Ho2Si4CN6 (P2_1/c, #14)
functional: r2SCAN
VB1–VB2 splitting: 0.00 eV

Rb3PmTb2Se6 (C2/m, #12)
functional: r2SCAN+rVV10
VB1–VB2 splitting: 0.00 eV

HgTcO4Cl (C2/m, #12)
functional: r2SCAN+rVV10
VB1–VB2 splitting: 0.08 eV

CsK2BAs2 (C2/c, #15)
functional: r2SCAN+rVV10
VB1–VB2 splitting: 0.13 eV

CdCo2Se4 (Fd-3m, #227)
functional: r2SCAN
VB1–VB2 splitting: 0.00 eV

Mg2CdS3 (Fdd2, #43)
functional: r2SCAN
VB1–VB2 splitting: 0.00 eV

BaGa2Sb2O7 (R32)
functional: r2SCAN
VB1–VB2 splitting: 0.47 eV

PbZr3O8 (I-42m)
functional: r2SCAN
VB1–VB2 splitting: 0.04 eV